First-principles data

Formula  Space group  Functional  Volume [Å³/atom]
Al₂NbTi  P4/mmm  PBEsol  16.0
CdGe₈S  R3m  r2SCAN  23.4